[GLLB-SC] wurtzite MgSe (space group P63mc), -2.25% uniaxial strain along [1-100], other dimensions held: calculated band gap = 5.15 eV [measured: unstrained MgSe (zinc blende, F-43m): band gap 4.05 eV (300 K)]
[HSE06 hybrid DFT] Ti5Al11 (space group P4mm), +3.6% uniaxial strain along [110], other dimensions held: calculated band gap = 0.00 eV
[B3LYP] trigonal Cs₂F₆Pt (space group P-3m1), sheared by +0.75% between the [1-100] and [11-20] axes: calculated band gap = 5.04 eV
[r²SCAN-L] monoclinic BiLuO₄ (space group P2₁/c): calculated band gap = 1.14 eV
[r²SCAN+D4] orthorhombic C₂HCl₅ (space group Pnma): calculated band gap = 4.86 eV
[GW (G₀W₀@PBE)] CdTe: calculated band gap = 1.35 eV [measured: band gap 1.5 eV (bulk)]
[DD-r²SCANH] monoclinic C₆H₄Br₂O₂S (space group Pc), under biaxial strain of +1% in the (001) plane: calculated band gap = 5.60 eV
[r²SCAN+D3(BJ)+SOC] tetragonal TaTi₄W₅ (space group P4/mmm): calculated band gap = 0.00 eV
[HSE06 hybrid DFT] tetragonal AuNi₃ (space group I4/mmm): calculated band gap = 0.00 eV
[HSE06 hybrid DFT] rhombohedral AsInMgSe (space group R3m): calculated band gap = 1.32 eV
[MS2] cubic In₃S₄ (space group Fd-3m), under biaxial strain of +2% in the (001) plane: calculated band gap = 0.00 eV
[PBEsol+SOC] trigonal C₅Si₃TaTi (space group P3m1): calculated band gap = 0.00 eV
[HSE12s] monoclinic C₆H₁₄S₅ (space group C2), at 3 GPa: calculated band gap = 4.83 eV
[HSE06+D3(BJ)] InGa5Te3Se3 (space group Cm), at 0.5 GPa: calculated band gap = 1.63 eV
[HSE06 hybrid DFT] orthorhombic Cu₂S₂SiTe (space group Imm2): calculated band gap = 1.61 eV
[TASK] rhombohedral CS₁₄ (space group R-3m), at 1 GPa: calculated band gap = 3.22 eV
[HSE06 hybrid DFT] orthorhombic CdPb₄Se₅ (space group Immm): calculated band gap = 0.97 eV
[DFT (PBEsol)] orthorhombic NpPt (space group Cmcm), biaxially strained by +3% in the (001) plane, cell otherwise fixed: calculated band gap = 0.00 eV
[DFT-LDA] monoclinic AgLi₂S₃SeTa (space group Cm), Cm site ordering, fraction of unlike pairs = 100%: calculated band gap = 2.16 eV
[DFT (PBEsol)] orthorhombic Ag₂GeMgSe₄ (space group Ama2) (remark: doubtful: the gap is so narrow that the bands may be crossed or inverted): calculated band gap = 0.02 eV
[WC] tetragonal CaNi₂Sb₂ (space group I4/mmm): calculated band gap = 0.00 eV
[HSE06 hybrid DFT] tetragonal Cl₅MoORb₂ (space group I4mm), under biaxial strain of -1% in the (110) plane: calculated band gap = 2.67 eV
[r2SCAN meta-GGA] monoclinic Pb₄SSeTe₂ (space group Cm) (remark: doubtful: it relaxed to a cell whose proportions differ from the given one's by over 8%): calculated band gap = 1.00 eV
[rVV10] triclinic C₁₈H₁₆Cl₂N₄Pd (space group P-1), at 0.5 GPa: calculated band gap = 2.28 eV